Simulation summary

Within r²SCAN+rVV10, an O atom (in ClMoO2; bonded to Mo, and to Cu of the surface) of reacted MoO2Cl2 (split into ClMoO2 (on Cu) and Cl (on Cu)) on adsorbate-free Cu (100) facet (0.99 nm⁻² coverage) (remark: other products may be lower) is found to have a bond distance R(O–Mo) of 1.74 Å, a d(O–Cu_surf) of 2.00 Å and a perpendicular height above the outermost heavy atom of the adsorbate-free substrate of 2.1 Å.

Within r²SCAN+rVV10, an O atom (in ClMoO2; bonded to Mo, and to Ru of the surface; one of 2 alike) of reacted MoO2Cl2 (split into ClMoO2 (on O and Ru) and Cl (on Ru)) on Ru(0001) slab with an ordered (2×2) overlayer of O adatoms in threefold hcp positions (¼ monolayer) (0.99 nm⁻² coverage) (remark: other products may be lower) is found to have a bond distance R(O–Mo) of 1.79 Å, a d(O–Ru_surf) of 2.03 Å and a perpendicular height above the outermost heavy atom of the adsorbate-free substrate of 0.8 Å.

Within r²SCAN+rVV10, an O atom (bonded to Mo, and to Hf of the surface) of intact adsorbed MoO2Cl2 on clean (001)-oriented monoclinic HfO2 surface (0.95 nm⁻² coverage) (remark: the surface is metastable, as it has a lower form; partly dissociated, with a bond stretched by over 18%; at best metastable, as a reacted form is lower; a bond of the surface opens) is found to have a bond distance R(O–Mo) of 1.82 Å, a d(O–Hf_surf) of 2.03 Å and a perpendicular height above the outermost heavy atom of the adsorbate-free substrate of 0.7 Å.

Within r²SCAN+rVV10, an O atom (in ClMoO2; bonded to Mo; one of 2 alike) of the adsorbed product of the step O-H* + MoO2Cl2 → O-MoO2Cl* + HCl on dimerized Ge(100) (2×1) fully covered by OH/H pairs, one per dimer, with the OH groups in line along one side of the row (0.78 nm⁻² coverage) (remark: the product may have lower forms) is found to have a bond distance R(O–Mo) of 1.69 Å and a perpendicular height above the outermost heavy atom of the adsorbate-free substrate of 1.3 Å.